DFT results

| compound | space group | case | functional | result |
|---|---|---|---|---|
| ScRuRhSb | F-43m | treated as non-magnetic | r2SCAN meta-GGA | formation enthalpy -0.68 eV/atom |
| SrYAuTe3 | Cmcm | - | HSE06 hybrid DFT | calculated band gap 1.24 eV |
| V5O8 | P-1 | - | r2SCAN+U | largest site-resolved magnetic moment 1.49 μB; spontaneous magnetization 0.79 T; magnetic energy difference ΔE = E_other − EFM (lowest-energy other order) 9 meV per magnetic atom |
| CsB3O5 | P212121 | - | r2SCAN+rVV10 | total magnetic moment per atom 0.00 Bohr magnetons per atom |
| NiSn | P63/mmc | - | r2SCAN meta-GGA | G-modulus 55 GPa; modulus of elasticity 145 GPa |
| Sc2NiSi2 | P4/mbm | - | DFT (PBE) | formation enthalpy -0.81 eV/atom |
| CrMoO4 | P-421m | - | HSE06 hybrid DFT | calculated band gap 1.48 eV |
| K3YCl6 | Fm-3m | - | r2SCAN+rVV10 | total magnetic moment per atom 0.00 Bohr magnetons per atom |